Computed values

According to PBEsol ΔSCF on r2SCAN+rVV10 geometries, an O atom (in OH; bonded to H, and to Pt of the surface; accepting an H bond from O) of reacted H2O2 (split into 2 × OH (on Pt)) on adsorbate-free Pt (111) facet (adsorbed at an areal density of 0.94/nm²) (remark: not checked against measurements; other products may be lower) has a core-level O 1s binding-energy shift (relative to O bonded to H and O in gaseous H2O2, after adding the adsorbate-free surface's work function) of -5.10 eV. According to r2SCAN molecular dynamics, the recoil ejection of Cl from the surface of hydroxylated monoclinic HfO2(001), with 7.6 bridging OH per nm², then modified (OH replaced by Cl: 0.9 per nm²) (PKA: outermost Cl with 2 Cl–Hf bonds to the surface, E$_{PKA}$ = 6.525 eV, direction: outward normal, cell: 1.06 nm², temperature: 0 K, one trajectory) has a rise of the Cl (at 8.8 fs) of 0.52 Å, a rise of the Cl (at 17.8 fs) of 1.01 Å, a rise of the Cl (at 28.3 fs) of 1.53 Å, a rise of the Cl (at 38.8 fs) of 2.02 Å, a rise of the Cl (at 50.8 fs) of 2.53 Å and a rise of the Cl (at 62.8 fs) of 3.01 Å. According to r2SCAN + one-dimensional multiphonon theory with HSE06 coupling, a K substitutional on Ga (KGa) in monoclinic Ga$_2$O$_3$ (Ga site with 6 O ligands, mean bond length 2.00 Å, net spin moment 1 μB when the charge is +1 and 0 μB when it is 0) (remark: the same atoms are lower as another defect; the host also self-traps holes; from an extrapolated curve; such values missed their lab check badly, and real capture can be far faster) has a direct multiphonon capture cross-section at 300 K (hole capture at charge 0) of 8.1e-16 cm². According to r2SCAN, Ru substituted for Mo at the coincidence heterointerface between (110)-oriented tetragonal MoSi$_2$ and (0001)-oriented β-Si$_3$N$_4$ (substitution at the most compressed Mo site, coverage one solute per 0.53 nm², 3 and 1 surface cells matched, relative rotation 29.9°, Si$_3$N$_4$ strained 3.1% and 2.8%) (remark: not checked against measurements; an idealized interface, with no sites tried inside the Si3N4) has a segregation energy from a substitutional site in bulk MoSi2 (negative if bound) of -2.40 eV. According to harmonic transition-state theory on rev-vdW-DF2, the reaction Ir(CH2CHCH2)3* → Ir(CH2CHCH2)2(CH2CCH2)* + H* on Ir(211) precovered with 5.5 H per nm² (1.82 nm² cell) (remark: this method missed its lab check on clean surfaces' barriers; any barrier to entering the layer is left out; may be too fast, as any rise to the separated fragments isn't counted) has a log10 of the reaction probability per collision from the gas (300 °C, if the layer doesn't block it) of 0.0. According to B3LYP-D4/C-PCM, the first transition state in the aqueous oxidation of the Si-Ge bond of Si(OH)F2-GeH3 (a cluster model of SiGe) by peracetic acid (3 further explicit waters, etchant at 1 mol/L, multistep oxidation; at this point: Si-O forms and H transfer) has a Si-Ge distance (bond to the leaving group) of 2.382 Å, a magnitude of the imaginary frequency of 117 cm-1, a Si-O distance (forming bond) of 2.227 Å and an angle between the forming bond and the bond to the leaving group of 85 degrees. According to r2SCAN+rVV10, an N atom (bonded to 2 N, and to Zr of the surface) of intact adsorbed benzotriazole on bare monoclinic ZrO2(-111) (coverage 0.75 per nm²) has a shortest bond length N-N of 1.31 Å, a longest bond length N-N of 1.32 Å, a bond length N-Zr (to the surface) of 2.59 Å and a height above the adsorbate-free surface's top heavy atom of 1.0 Å. At the r2SCAN level, an O atom (bonded to 2 In and 2 Zn; 2.80 Å from the defect) at interstitial H (charge -1; as H on metal; nearest metals In at 1.8 Å, In at 2.0 Å, Zn at 2.9 Å, Zn at 3.1 Å and In at 3.4 Å) in a-InZnO (In:Zn = 2:1) (remark: not checked against measurements; a learned potential made the glass; usually not the lowest form at this charge; without the cell's charged background, about 0.2 eV higher per unit of positive charge; with the core hole its sign may differ) shows an initial-state O 1s binding-energy shift (relative to its element's mean in the defect-free film) of -0.03 eV and an initial-state O 1s binding-energy shift (relative to the same atom without the defect) of -0.03 eV. At the r2SCAN level, an extra Ir atom in amorphous Si4O5N2 (charge +1, mean over cells' lowest sites) (remark: this method missed its lab check; a learned potential made the glass) shows a distance from Ir to its nearest atom of 1.90 Å. At the HISS level, Ga on In's site next to a vacancy of In in bixbyite In2O3 [Ia-3] (on the In site with 6 O neighbours at a mean 2.19 Å and the In site with 6 O neighbours at a mean 2.19 Å, net spin 3 μB at charge +2 and 2 μB at charge +1) (remark: the same atoms are lower as another defect; the host also self-traps holes; such values missed their lab check) shows a vertical photoionization energy (hole release from charge +2) of 2.37 eV. At the r2SCAN on HSE06 geometries level, interstitial Ir in beta-Si3N4 [P63/m] (charge 0, spin 1/2, about C1 symmetry, nucleus: Si with 4 N at 1.72 to 1.74 Å, 3.54 Å from the atom with the most spin) shows a net spin on the atom (in its Voronoi cell) of 0.009 electrons. At the r2SCAN level, the F interstitial (F$_{\mathrm{i}}$) in CMo [#187] (alternative low-energy site, F kicks out a host C atom and occupies its site, coordinated by 6 Mo and 3 C, 0.43 Å from the nearest ideal C position, with host C displaced off-lattice) (remark: not checked against measurements) shows a relative energy (above r2SCAN's most stable site, which has F next to 3 Mo and 6 C; without zero-point energy) of 0.11 eV. At the HSE06 level, the Zn–Fe complex (ZnGa–FeGa) in hexagonal GaN (minimum-energy configuration at every charge state) (remark: its two charges lie on unlike sites or axes; not checked against measurements) shows a transition level above the valence band top at a hydrostatic volume change of -1.5% (0/-1) of 0.722 eV, a transition level above the valence band top at a hydrostatic volume change of +1.5% (0/-1) of 0.681 eV, a transition level above the valence band top at -2% biaxial strain in the (001) plane (0/-1) of 0.761 eV, a transition level above the valence band top at +2% biaxial strain in the (001) plane (0/-1) of 0.521 eV, a transition level above the valence band top at -1% strain under uniaxial stress along [100] in the most favourable orientation (0/-1) of 0.711 eV and a transition level above the valence band top at +1% strain under uniaxial stress along [100] in the most favourable orientation (0/-1) of 0.677 eV. According to r2SCAN molecular dynamics, the recoil ejection of Cl from the surface of α-quartz SiO$_2$(0001) with 9.7 nm⁻² of geminal silanols and 4.2 nm⁻² of added HCl (kick along the outward normal to the Cl atom, which has no covalent bonds to the surface and lies 1.03 Å below the highest atom, 1.44 nm² cell at 0 K, one trajectory after a recoil of 2.07 eV, the departing fragment being the kicked atoms with any ligands that hung on them, less any that have broken away) (remark: may be off, as the trajectory didn't conserve energy well) has a magnetic moment within the departing fragment's atomic spheres (at 155.8 fs) of 0.00 μB, a magnetic moment within the departing fragment's atomic spheres (at 193.09 fs) of 0.00 μB, a magnetic moment within the departing fragment's atomic spheres (at 243.39 fs) of 0.00 μB, a magnetic moment within the departing fragment's atomic spheres (at 294.81 fs) of 0.00 μB, a magnetic moment within the departing fragment's atomic spheres (at 342.34 fs) of 0.00 μB and a magnetic moment within the departing fragment's atomic spheres (at 394.16 fs) of 0.00 μB. At the r2SCAN with HSE06 band edges level, the Fe interstitial (Fe$_{\mathrm{i}}$) in α-BeO (remark: a lower state may be missing; less sure for a partly filled d or f shell; the host's gap may be too narrow; the guest may have taken a host atom's site) shows a transition level above valence band (+2/+1) of 4.29 eV and a transition level below conduction band (+2/+1) of 5.27 eV. At the ωB97X-D3(BJ) level, the gas-phase insertion Ti(CH3)Cl3 + SiCl2 → Ti(SiCl3)(CH3)Cl2 shows a Ti-Cl distance (broken bond, in the product) of 3.78 Å, a Ti-Cl Mayer bond order (broken bond, in the product) of 0.04, a Ti-Si distance (new bond in the product) of 2.51 Å, a Ti-Si Mayer bond order (new bond in the product) of 0.90, a Si-Cl distance (new bond in the product) of 2.04 Å and a Si-Cl Mayer bond order (new bond in the product) of 1.19. At the r2SCAN level, a Tc substitutional on Ti (TcTi) in rutile O$_2$Ti (q = +3) (remark: such values missed their lab check, which had only other elements) shows an initial-state Ti 2p binding-energy shift from the perfect crystal (mean over 2 atoms 3.1 Å from the defect's centre) of 0.06 eV and an initial-state Ti 2p binding-energy shift from the perfect crystal (one atom 3.6 Å from the defect's centre) of -0.18 eV. According to ωB97X-D3(BJ), the product complex of the gas-phase ligand exchange MoO2(acac)2 + SiH2Cl2 → MoO2(acac)Cl + SiH2ClOC(CH3)(CHC(CH3)(O)) (singlet; acac: acetylacetonate) has an entropy at 298 K and 1 bar relative to the separated reactants of -184.3 J/(mol K) and a total Hirshfeld charge on the first reactant's atoms of 0.31 e. At the rev-vdW-DF2 level, NH$_2$ adsorbed on Ru(10$\bar{1}$5) precovered with 1.2 dmpd per nm² (1.69 nm² cell, dmpd: 2,4-dimethylpentadienyl) shows a shortest bond from adsorbate N to surface Ru of 2.10 Å and a N-H bond length within the adsorbate of 1.02 Å. According to r2SCAN, AlSb (F-43m) with Ge on 6.25% of the Al sites (1.1×10²¹ cm⁻³) (periodic array of neutral dopants, at the undoped r2SCAN+rVV10 lattice, site symmetry -43m) (remark: not checked against measurements) has a mean nearest-neighbor distance of Ge of 2.725 Å, a displacement of Ge from the lattice site of 0.00 Å and a mean nearest-neighbor distance of the replaced atom in the undoped host of 2.667 Å. According to r2SCAN, Cu on Zn's site next to N on O's site in wurtzite ZnO [P63mc] (charge -1, C3v symmetry, local vibrational mode: the 2nd highest of 2, degenerate) (remark: may lie within the host's longitudinal optical band) has a share of the mode's kinetic energy (on the defect's N) of 0.81, a share of the mode's kinetic energy (on a Zn 1.92 Å from the defect's N) of 0.04, a share of the mode's kinetic energy (on a Cu 1.88 Å from the defect's N) of 0.04 and an angle of the motion from the c axis (for the defect's N) of 38 degrees. At the r2SCAN level, an As dangling bond (backed by one As, one Ga and one In) with added NH$_2$ near the interface of Al$_2$O$_3$ on As-terminated In$_{0.5}$Ga$_{0.5}$As(001) (1.3 Å inside In$_{0.5}$Ga$_{0.5}$As from interface 2, where its bottom As-terminated (001) surface meets Al$_2$O$_3$) (remark: one site in one model; the site was built around H, so may be tight; a lower structure may be missing; the passivant also bonds to other atoms; its depth differs with its charge; not checked against measurements) shows a binding energy (positive if bound) relative to a free NH2 radical (Fermi level at the VBM of In0.5Ga0.5As) of 2.63 eV, a binding energy (positive if bound) relative to a free NH2 radical (Fermi level at mid-gap of In0.5Ga0.5As) of 2.53 eV and a binding energy (positive if bound) relative to a free NH2 radical (Fermi level at the CBM of In0.5Ga0.5As) of 2.44 eV. At the PBE0-D3(BJ)//ωB97X-D3(BJ) level, the gas-phase dissociative electron attachment e⁻ + Sc(OH)(OiPr)2 → Sc(OiPr)2 + OH⁻ (remark: not checked against measurements) shows a thermochemical threshold energy at 0 K of 3.63 eV. At the HSE06 level, Rh on Ba's site in tetragonal BaTiO3 [P4mm] (with the pure elements as reservoirs) (remark: the perfect host is probably unstable at 0 K; a hybrid suits this metal reservoir poorly; not checked against measurements) shows a formation energy with Fermi level at valence band top (charge -1) of 9.18 eV.